Simulation summary

formula & space group & theory & magnetic moment [μB per atom] \\
\hline
K3As & P63/mmc & HSE06+D3 & 0.00 \\
RuCu2Zn5 & I4/mmm & r2SCAN meta-GGA & 0.10 \\
GaS & R-3m & r2SCAN+rVV10 & 0.00 \\
LaPaSe4 & R-3m & r2SCANh & 0.00 \\
Ti4CN3 & I4/mmm & r2SCAN-L & 0.00 \\
Ba2Zn3Si & Cm & r2SCAN meta-GGA & 0.00 \\
Ba2Bi2Te5 & P-3m1 & vdW-DF-cx & 0.00 \\
NbMoS4 & Pm & rev-vdW-DF2 & 0.00 \\
Ca6Au & P21/m & r2SCAN meta-GGA & 0.00 \\
Ba2SrTeO6 & R-3 & r2SCAN meta-GGA & 0.00 \\
AcPt2Zn4 & P42/mnm & r2SCAN meta-GGA & 0.00 \\
LiBO2 & I-42d & rev-vdW-DF2 & 0.00 \\